| Formula | Symmetry | Functional | Remark | ΔE_mix vs. R3m Ag4Sb4Se7S and R3m Na4Sb4Se7S [meV per atom] |
|---|---|---|---|---|
| NaAg3Sb4Se7S | R3m | PW91 | doubtful: it includes the strain energy of another functional's geometry | 5.182 |
| Na2Ag2Sb4Se7S | Cm | BLYP | doubtful: it includes the strain energy of another functional's geometry | 0.365 |